half-Heusler NbCoSn, under biaxial strain of +1.5% in the (001) plane, other dimensions fixed / PBEsol (remark: without LO-TO splitting) / maximum zone-center phonon frequency (no LO-TO splitting): 245 cm^-1
Fe1 Mn1 Ni1 Pt1 [Pmmm], biaxial ε_∥ = -1%, (100) plane / MACE-MPA-0 (machine-learned potential) (remark: not the ground state) / volume per atom: 13.0 A^3/atom